Calculations on CrMo2S4 (space group C2/c, #15) with r²SCAN yield a Fermi-level DOS projected onto Cr 3d orbitals (per eV per Cr atom) of 0.52, a Fermi-level DOS projected onto Mo 4d orbitals (per eV per Mo atom) of 0.21 and a Fermi-level DOS projected onto S 3p orbitals (per eV per S atom) of 0.066.

With r²SCAN, we obtain for MgCo2B6 (space group Immm) a Fermi-level DOS projected onto Co 3d orbitals (per eV per Co atom) of 0.43 and a Fermi-level DOS projected onto B 2p orbitals (per eV per B atom) of 0.13.

With r2SCAN+rVV10, we obtain for La6Ge2SbSe3 (space group C2/m) a Fermi-level DOS projected onto Se 4p orbitals (per eV per Se atom) of 0.036.

Calculations on ZrPd3Au2 (space group Cmmm, #65) with r²SCAN yield a Fermi-level DOS projected onto Zr 4d orbitals (per eV per Zr atom) of 0.66, a Fermi-level DOS projected onto Pd 4d orbitals (per eV per Pd atom) of 0.13 and a Fermi-level DOS projected onto Au 5d orbitals (per eV per Au atom) of 0.079.

Calculations on La2Y3Si4 (space group P21/c, #14) with r²SCAN yield a Fermi-level DOS projected onto La 5d orbitals (per eV per La atom) of 0.91, a Fermi-level DOS projected onto La 4f orbitals (per eV per La atom) of 0.079, a Fermi-level DOS projected onto Y 4d orbitals (per eV per Y atom) of 0.95 and a Fermi-level DOS projected onto Si 3p orbitals (per eV per Si atom) of 0.18.

Calculations on LaPtPO (space group P4/nmm) with r²SCAN yield a Fermi-level DOS projected onto La 5d orbitals (per eV per La atom) of 0.15, a Fermi-level DOS projected onto La 4f orbitals (per eV per La atom) of 0.055, a Fermi-level DOS projected onto Pt 5d orbitals (per eV per Pt atom) of 0.40, a Fermi-level DOS projected onto P 3p orbitals (per eV per P atom) of 0.50 and a Fermi-level DOS projected onto O 2p orbitals (per eV per O atom) of 0.033.

With r²SCAN, we obtain for LaCu4Ga8 (space group I4/mmm, #139) a Fermi-level DOS projected onto La 5d orbitals (per eV per La atom) of 0.46, a Fermi-level DOS projected onto La 4f orbitals (per eV per La atom) of 0.17, a Fermi-level DOS projected onto Cu 3d orbitals (per eV per Cu atom) of 0.10, a Fermi-level DOS projected onto Ga 4s orbitals (per eV per Ga atom) of 0.11 and a Fermi-level DOS projected onto Ga 4p orbitals (per eV per Ga atom) of 0.21.

Calculations on Ac2BiHO (space group I-4m2) with r²SCAN yield a Fermi-level DOS projected onto Ac 6d orbitals (per eV per Ac atom) of 0.030, a Fermi-level DOS projected onto Ac 5f orbitals (per eV per Ac atom) of 0.007, a Fermi-level DOS projected onto Bi 6s orbitals (per eV per Bi atom) of 0.00, a Fermi-level DOS projected onto Bi 6p orbitals (per eV per Bi atom) of 0.093, a Fermi-level DOS projected onto O 2p orbitals (per eV per O atom) of 0.004 and a Fermi-level DOS projected onto H 1s orbitals (per eV per H atom) of 0.00.

Calculations on Ta11Nb (space group Cmmm, #65) with r²SCAN yield a Fermi-level DOS projected onto Ta 5d orbitals (per eV per Ta atom) of 1.06 and a Fermi-level DOS projected onto Nb 4d orbitals (per eV per Nb atom) of 1.00.

Calculations on Y3Rh7Pt2 (space group R-3m, #166) with r²SCAN yield a Fermi-level DOS projected onto Y 4d orbitals (per eV per Y atom) of 0.27, a Fermi-level DOS projected onto Rh 4d orbitals (per eV per Rh atom) of 0.79 and a Fermi-level DOS projected onto Pt 5d orbitals (per eV per Pt atom) of 0.44.

With r²SCAN, we obtain for Ca2Pt7AlSi3 (space group I-4m2) a Fermi-level DOS projected onto Ca 3d orbitals (per eV per Ca atom) of 0.15, a Fermi-level DOS projected onto Pt 5d orbitals (per eV per Pt atom) of 0.14, a Fermi-level DOS projected onto Al 3p orbitals (per eV per Al atom) of 0.14 and a Fermi-level DOS projected onto Si 3p orbitals (per eV per Si atom) of 0.33.

With r²SCAN, we obtain for MnFe (space group Cm, #8) a Fermi-level DOS projected onto Mn 3d orbitals (per eV per Mn atom) of 0.42 and a Fermi-level DOS projected onto Fe 3d orbitals (per eV per Fe atom) of 0.69.

Calculations on Y2Pt2Ge (space group C2/c, #15) with r²SCAN yield a Fermi-level DOS projected onto Y 4d orbitals (per eV per Y atom) of 0.75, a Fermi-level DOS projected onto Pt 5d orbitals (per eV per Pt atom) of 0.16, a Fermi-level DOS projected onto Ge 4s orbitals (per eV per Ge atom) of 0.042 and a Fermi-level DOS projected onto Ge 4p orbitals (per eV per Ge atom) of 0.31.

With r²SCAN, we obtain for Sc2Ru5ZnB2 (space group P4/mbm, #127) a Fermi-level DOS projected onto Sc 3d orbitals (per eV per Sc atom) of 0.34, a Fermi-level DOS projected onto Ru 4d orbitals (per eV per Ru atom) of 1.29, a Fermi-level DOS projected onto Zn 3d orbitals (per eV per Zn atom) of 0.061 and a Fermi-level DOS projected onto B 2p orbitals (per eV per B atom) of 0.24.

Calculations on Pt6SnBi (space group P4/mmm, #123) with r²SCAN yield a Fermi-level DOS projected onto Pt 5d orbitals (per eV per Pt atom) of 0.34, a Fermi-level DOS projected onto Sn 5s orbitals (per eV per Sn atom) of 0.025, a Fermi-level DOS projected onto Sn 5p orbitals (per eV per Sn atom) of 0.27, a Fermi-level DOS projected onto Bi 6s orbitals (per eV per Bi atom) of 0.14 and a Fermi-level DOS projected onto Bi 6p orbitals (per eV per Bi atom) of 0.49.

Calculations on Pb2InGeS5 (space group Cmc21, #36) with r²SCAN yield a Fermi-level DOS projected onto Pb 6s orbitals (per eV per Pb atom) of 0.003, a Fermi-level DOS projected onto Pb 6p orbitals (per eV per Pb atom) of 0.13, a Fermi-level DOS projected onto In 5s orbitals (per eV per In atom) of 0.25, a Fermi-level DOS projected onto In 5p orbitals (per eV per In atom) of 0.017, a Fermi-level DOS projected onto Ge 4s orbitals (per eV per Ge atom) of 0.11 and a Fermi-level DOS projected onto Ge 4p orbitals (per eV per Ge atom) of 0.067.